{"compound": "W2TiMoSe8", "space_group": "Pmm2, orthorhombic", "system": "+1% biaxial strain in the (010) plane", "method": "DFT-PBE", "density of electronic states g(E) within roughly 0.4 eV on either side of the Fermi level [states/eV per atom]": 0.296}
{"compound": "TaVN2", "space_group": "P-6, hexagonal", "method": "RPBE", "remark": "doubtful", "density of electronic states g(E) within roughly 0.4 eV on either side of the Fermi level [states/eV per atom]": 0.233}